DFT results

crystal  symmetry  case  method  remark  result  experiment
rhombohedral Cu2TcBr6 (copper technetium bromide)  R-3  -  DFT (r2SCAN)  -  bulk modulus 14 GPa  -
tetragonal Mg4CdS5 (magnesium cadmium sulfide)  I-4m2  -  DFT (r2SCAN)  -  density 2.65 g/cm³; energy above competing phases 27 meV/atom; cohesive energy 3.75 eV/atom  -
CdAlSbSe  R3m  -  r²SCAN+rVV10  -  net moment 0.00 μB per atom  -
CdBe4Te5  I-4  temperature: 300  r²SCAN+rVV10  -  lattice thermal conductivity in its best direction at 300 K by the Boltzmann equation in r2SCAN 11.78 W/(m K); mean lattice thermal conductivity with one isotope of each element at 300 K by the Boltzmann equation in r2SCAN 12.46 W/(m K); share of the heat-carrying phonons' scattering that is by four-phonon collisions at 300 K by the Boltzmann equation in r2SCAN 6.6 %; free path beyond which half of the heat is carried at 300 K by the Boltzmann equation in r2SCAN 173.6 nm; lattice thermal conductivity along a at 300 K by the Boltzmann equation in r2SCAN 11.78 W/(m K); lattice thermal conductivity along b at 300 K by the Boltzmann equation in r2SCAN 11.78 W/(m K)  -
orthorhombic strontium dihydride  -  -  hybrid DFT (HSE06)  -  calculated least direct gap 4.92 eV  -
Gd2S3-type scandium(III) oxide  -  -  DFT (r2SCAN)  -  bulk modulus 180 GPa  Sc2O3 (Ia-3): bulk modulus 154 GPa
Ca2Ti3O8  C2/m  -  DFT (r2SCAN)  -  energy of formation -3.42 eV per atom  -
orthorhombic Sc3TiN4 (scandium titanium nitride)  Cmmm  -  DFT (r2SCAN)  -  volume 10.8 Å³ per atom  -
BaNi2Si2  Cmcm  -  r²SCAN, for the best-conducting or the mean polarisation  above a zero of ε1 at 0.81 eV that is too damped to count  energy of the lowest plasmon for the best-conducting or the mean polarisation 11.50 eV  -
triclinic Sr4SnN4 (strontium tin nitride)  P-1  -  HSEsol  -  calculated band gap 1.68 eV  -
tetragonal intermetallic Mg2ZrSn  P4/nmm  -  r²SCAN+rVV10  -  energy of formation -0.22 eV per atom  -
RhO2  Pa-3  -  DFT (r2SCAN)  -  free path beyond which half of the heat is carried at 300 K by the Boltzmann equation in r2SCAN 161.0 nm; share of the heat-carrying phonons' scattering that is by four-phonon collisions at 300 K by the Boltzmann equation in r2SCAN 2.0 %; rise in the lattice thermal conductivity in r2SCAN at 300 K with one isotope of each element 0.2 %  -